Computed values

Ta3Sn (Pm-3n) by PBEsol, with faces that a learned potential relaxed and DFT didn't -> E_form of a 5 nm particle from MLFF-relaxed slabs not re-relaxed in DFT 0.252 eV atom⁻¹